[transition-state theory on rev-vdW-DF2//r²SCAN+rVV10] a-SiO2 (4.1 OH/nm²), reaction O-H* + ZrCl4 → O-ZrCl3* + HCl at a full inhibitor layer of (dimethylamino)trimethylsilane (bound by SiMe3(NMe2) + H* → SiC3H9* + C2H7N; 2.8 per nm²), in-plane cell area 1.45 nm², pressure of the gas 10 Pa (remark: not checked against measurements; one patch of a glass that a learned potential made; the slab has a lower form; with estimated vibrations): Arrhenius activation energy of the reaction from the adsorbed state (250 °C) = 1.15 eV, log10 of the rate constant of the reaction from the adsorbed state in s⁻¹ (250 °C) = 0.0, log10 of the reverse rate constant in s⁻¹ (250 °C) = 10.8, log10 of the reaction probability per collision (250 °C) = -13.4
[r²SCAN+rVV10] MFM capacitor at 0 V (ferroelectric: Pca21 HfO2 (111), both electrodes: V-terminated VN (111)), 6 cation layers thick, rock-salt VN strained to match the film, abrupt interfaces, single domain, polarization referenced to cubic fluorite, layers numbered from the interface the polarization points away from (remark: not checked against measurements; the electrode is strained by up to 7.3%; an electrode reconstructed): density of states at the Fermi level in cation plane 1 = 0.090 per eV per cation, density of states at the Fermi level in cation plane 2 = 0.0044 per eV per cation, density of states at the Fermi level in cation plane 3 = 0.00029 per eV per cation, density of states at the Fermi level in cation plane 4 = 0.00017 per eV per cation, density of states at the Fermi level in cation plane 5 = 0.0040 per eV per cation, density of states at the Fermi level in cation plane 6 = 0.072 per eV per cation
[ωB97M-V//ωB97X-D3(BJ)] gas-phase dissociative electron attachment e⁻ + SiMe(NCO) → SiMe⁻ + NCO (remark: not checked against measurements): thermochemical threshold energy at 0 K = 4.16 eV
[transition-state theory on ωB97M-V//r²SCAN+rVV10] a-HfO2 (6.7 OH/nm²), reaction Ru(tmm)(CO)3 → Ru(tmm)(CO)2* + CO (Ru(tmm)(CO)3 = tricarbonyl(trimethylenemethane)ruthenium) at a full inhibitor layer of aniline (bound by aniline + OH* → C6H6N* + H2O; 4.2 per nm²), in-plane cell area 1.19 nm², pressure of the gas 10 Pa (remark: not checked against measurements; a surface atom is drawn up, over an unknown barrier; from a constrained structure, not a true saddle; one patch of a glass that a learned potential made; the final products' energy is unknown; with estimated vibrations): log10 of the net rate per site in s⁻¹, ignoring competing reactions (150 °C) = -34.2, log10 of the net rate per site in s⁻¹, ignoring competing reactions (250 °C) = -27.8, log10 of the net rate per site in s⁻¹, ignoring competing reactions (350 °C) = -23.4
[r2SCAN] layered h-GaN (constrained flat) with 16.7% Sc on the cation sublattice and the dopants restricted to every other c-plane, σ = 0, Ga40Sc8N48 supercell (remark: not checked against measurements): energy relative to the wurtzite phase = 354.5 meV per formula unit
[transition-state theory on rev-vdW-DF2//r²SCAN+rVV10] a-Ta2O5 (4.7 OH/nm²), tricarbonyl(trimethylenemethane)ruthenium adsorbed on a full inhibitor layer of trimethoxy(propyl)silane (bound by Si(nPr)(OMe)3 + H* → SiC5H13O2* + CH4O; 1.6 per nm²), surface cell area 1.27 nm² (remark: not checked against measurements; one patch of a glass that a learned potential made; the slab has a lower form; with estimated vibrations): Arrhenius activation energy of molecular desorption (250 °C) = 0.50 eV, log10 of the rate constant of molecular desorption in s⁻¹ (150 °C) = 11.6, log10 of the rate constant of molecular desorption in s⁻¹ (250 °C) = 12.7
[rev-vdW-DF2] Ru(chd)(CO) adsorbed on Al-terminated RuAl(100), chd: 1,3-cyclohexadiene (remark: this method missed its lab check): formation energy (against Ru(s), CH4(g), H2O(g) and H2(g)) = 6.13 eV
[HSE06] InGaZnO4 (space group P2/m, No. 10), Co-on-Ga substitution, cations ordered, energetically most favourable configuration at each charge (remark: the supercell may bias an open shell's anisotropy; not checked against measurements): lowest principal value of the elastic dipole (positive if it expands the crystal) (charge 0) = -0.5 eV, middle principal value of the elastic dipole (positive if it expands the crystal) (charge 0) = 0.2 eV, highest principal value of the elastic dipole (positive if it expands the crystal) (charge 0) = 0.9 eV
[HSE06 on r²SCAN+rVV10 geometries] 4-layer WS2 slab in the AbA-BcB-CaC-AcA configuration, stacking written from the bottom layer up, anion sites capitalized (remark: not checked against measurements): calculated band gap = 1.7 eV
[r²SCAN+rVV10] one Zn atom on free-standing monolayer GaS with one S vacancy in the upper face, at the transition state for passing through: height above the sheet's mid-plane = -3.71 Å, Bader charge of Zn = 0.79 e, Hirshfeld moment of Zn = 0.19 μB, net spin moment = 0 μB, shortest Zn-S distance = 2.32 Å, shortest Zn-Ga distance = 2.67 Å
[HSE06] h-BN (space group P63/mmc), Ir on B's site (remark: spin-orbit coupling matters here, and is left out; less sure for a partly filled d or f shell; a charge may not be stable; the host's gap may be too narrow): transition level above valence band (+2/+1) = 0.26 eV, transition level below conduction band (+2/+1) = 5.26 eV
[PBEsol] β-phase Si3N4 (0001) surface with areal densities of 6.0 NH2/nm² and 6.0 NH/nm², band of the bend of NH bonded to two Si (the higher in wavenumber of 2 such; one mode per cell) at the reacting site before the step N-H* + Hf(NMe2)4 → N-Hf(NMe2)3* + HNMe2, 1.5 nm² surface cell (remark: not checked against measurements): infrared intensity (per cell, field normal to the surface) = 11 km/mol